slab model of the orthorhombic Pca21 Hf0.5Zr0.5O2 (010) surface (free-standing, 6 cation layers), polar axis c, Hf and Zr in alternate planes, 2×1 cell, bare, doped with 1 Si for Hf per 53 Å² cell, dopants in the middle layers; LDA on r²SCAN+rVV10 geometries (remark: not checked against measurements); solution energy with α-cristobalite consumed and monoclinic HfO2 released: 0.653 eV per Si; magnitude of the change in the vacuum-level step ΔE_vac due to doping: 0.17 eV